First-principles data

formula & symmetry & functional & remark & energy of mixing from Ba2MgSi2O7 and Sr2MgSi2O7 in the P-421m structure [meV/atom] \\
\hline
MgSrBaSi$_{2}$O$_{7}$ & P2$_{1}$, no. 4 & vdW-DF-C09 & doubtful: it includes the strain energy of another functional's geometry & 0.449 \\